## zinc-blende InAs, Ga at the In position, charge state q = 0
HSE06 results
separation between the gallium atom and each of its 4 nearest arsenic atoms: 2.51 angstrom
stretching force constant between gallium and each of its 4 nearest arsenic atoms: 4.5 eV/Å²